With PBEsol on r2SCAN+rVV10 geometries, we obtain for a free-standing Hf₀.₅Zr₀.₅O₂ slab (parent phase: polar orthorhombic Pca21, orientation: (001), cation layers: 6) (polar axis c, Hf and Zr in alternate planes, 1×2 cell, with 2 × (OH⁻ added on the positive face and H⁺ added on the negative face), doped with 2 In for Hf and 1 O vacancy per 53 Å² cell, dopants in the outermost cation layer at the polarization's negative face) (remark: not checked against measurements; includes a lasting rearrangement of the host) an In incorporation energy per In (bixbyite In₂O₃ in, monoclinic HfO₂ out) of -0.228 eV per In.